Computed values

[MACE-MPA-0 (machine-learned potential)] YPd3Au4 (I4/mmm): C44 = 54.30 GPa, Poisson's ratio (Voigt–Reuss–Hill average) = 0.373, longitudinal sound velocity vl (polycrystalline) = 3.469 km/s, transverse sound velocity vt of the polycrystalline aggregate = 1.560 km/s, elastic-constant Debye temperature TD = 200.5 K
[MACE-MPA-0 (machine-learned potential)] tetragonal FePt₄ (I4/m, No. 87): C44 = 116.3 GPa, Poisson's ratio (Voigt–Reuss–Hill average) = 0.342, longitudinal sound velocity vl (polycrystalline) = 4.388 km/s, transverse sound velocity vt of the polycrystalline aggregate = 2.148 km/s, elastic-constant Debye temperature TD = 290.9 K
[DFT (PBEsol)] tetragonal BaSrSn₂N₄ (I4̄, No. 82): C44 = 44.87 GPa, Poisson's ratio (Voigt–Reuss–Hill average) = 0.346, longitudinal sound velocity vl (polycrystalline) = 4.549 km/s, transverse sound velocity vt of the polycrystalline aggregate = 2.205 km/s, elastic-constant Debye temperature TD = 284.2 K
[PET-OMat-S+D3(BJ) (machine-learned potential)] rhombohedral HfZrTiS₃Se₃ (R3, No. 146): C44 = 16.06 GPa, highest Gamma-point phonon wavenumber of the calculated cell = 323.3 cm-1, Zr₂TiS₃Se₃–Hf₂TiS₃Se₃ mixing energy (R3 endmembers as reference) = 0.126 meV/atom, Poisson's ratio (Voigt–Reuss–Hill average) = 0.223
[SevenNet-l3i5 (machine-learned potential)] AgCu2PSe4 (I-42m): C44 = 17.67 GPa, Poisson's ratio (Voigt–Reuss–Hill average) = 0.381, longitudinal sound velocity vl (polycrystalline) = 3.771 km/s, transverse sound velocity vt of the polycrystalline aggregate = 1.656 km/s, elastic-constant Debye temperature TD = 197.7 K
[MACE-MPA-0 (machine-learned potential)] tetragonal TaRu₃Si₂ (P4/mmm, No. 123): C44 = 71.84 GPa, Poisson's ratio (Voigt–Reuss–Hill average) = 0.340, longitudinal sound velocity vl (polycrystalline) = 6.040 km/s, transverse sound velocity vt of the polycrystalline aggregate = 2.977 km/s, elastic-constant Debye temperature TD = 415.1 K
[PET-OMAD-S (machine-learned potential)] rhombohedral In₆NP₄As (R3, No. 146): C44 = 25.13 GPa, Poisson's ratio (Voigt–Reuss–Hill average) = 0.306, estimated Vickers hardness (empirical correlation) = 4.561 GPa, longitudinal sound velocity vl (polycrystalline) = 4.540 km/s, transverse sound velocity vt of the polycrystalline aggregate = 2.401 km/s, elastic-constant Debye temperature TD = 277.7 K
[SevenNet-0 (machine-learned potential)] YNbAsO (P4/nmm): C44 = 25.86 GPa, Poisson's ratio (Voigt–Reuss–Hill average) = 0.256, longitudinal sound velocity vl (polycrystalline) = 3.518 km/s, transverse sound velocity vt of the polycrystalline aggregate = 2.014 km/s, elastic-constant Debye temperature TD = 254.2 K
[SevenNet-0 (machine-learned potential)] hexagonal La₃AgAl₃Ge₂ (P6̄2m, No. 189): C44 = 24.19 GPa, Poisson's ratio (Voigt–Reuss–Hill average) = 0.423, longitudinal sound velocity vl (polycrystalline) = 3.430 km/s, transverse sound velocity vt of the polycrystalline aggregate = 1.253 km/s, elastic-constant Debye temperature TD = 148.4 K
[MACE-MPA-0 (machine-learned potential)] rhombohedral Fe₃Ga₂ (R3̄m, No. 166): C44 = 41.34 GPa, Poisson's ratio (Voigt–Reuss–Hill average) = 0.312, longitudinal sound velocity vl (polycrystalline) = 4.973 km/s, transverse sound velocity vt of the polycrystalline aggregate = 2.597 km/s, elastic-constant Debye temperature TD = 357.9 K
[MACE-MPA-0 (machine-learned potential)] tetragonal NbMo₄Cr (P4/mmm, No. 123): C44 = 76.00 GPa, Poisson's ratio (Voigt–Reuss–Hill average) = 0.340, longitudinal sound velocity vl (polycrystalline) = 6.746 km/s, transverse sound velocity vt of the polycrystalline aggregate = 3.320 km/s, elastic-constant Debye temperature TD = 445.1 K
[PET-MAD-S 1.6 (machine-learned potential)] hexagonal Ti₂CSb (P6₃/mmc, No. 194): C44 = 72.18 GPa, Poisson's ratio (Voigt–Reuss–Hill average) = 0.252, longitudinal sound velocity vl (polycrystalline) = 5.894 km/s, transverse sound velocity vt of the polycrystalline aggregate = 3.395 km/s, elastic-constant Debye temperature TD = 455.7 K
[MEAM (force field)] Co3Cu4 (R3m): C44 = 49.78 GPa, Poisson's ratio (Voigt–Reuss–Hill average) = 0.342, longitudinal sound velocity vl (polycrystalline) = 5.423 km/s, transverse sound velocity vt of the polycrystalline aggregate = 2.658 km/s, elastic-constant Debye temperature TD = 393.1 K
[PET-OMat-S (machine-learned potential)] rhombohedral Pd₃AuBi₂Sb₆ (R3̄, No. 148): C44 = 23.90 GPa, Poisson's ratio (Voigt–Reuss–Hill average) = 0.374, longitudinal sound velocity vl (polycrystalline) = 3.357 km/s, transverse sound velocity vt of the polycrystalline aggregate = 1.507 km/s, elastic-constant Debye temperature TD = 173.2 K
[PET-MAD-S 1.6 (machine-learned potential)] tetragonal SrRu₂SiP (I4mm, No. 107): C44 = 59.14 GPa, Poisson's ratio (Voigt–Reuss–Hill average) = 0.166, longitudinal sound velocity vl (polycrystalline) = 4.872 km/s, transverse sound velocity vt of the polycrystalline aggregate = 3.085 km/s, elastic-constant Debye temperature TD = 382.9 K
[MACE-MPA-0 (machine-learned potential)] rhombohedral NiAg₂Cu₄ (R3m, No. 160): C44 = 31.31 GPa, Poisson's ratio (Voigt–Reuss–Hill average) = 0.349, longitudinal sound velocity vl (polycrystalline) = 4.333 km/s, transverse sound velocity vt of the polycrystalline aggregate = 2.084 km/s, elastic-constant Debye temperature TD = 291.0 K